Calculated properties

Q: What does PBEsol give for Ta5Nb in P2/m?
A: The minimum atomic pair distance r_min is 2.825 angstrom.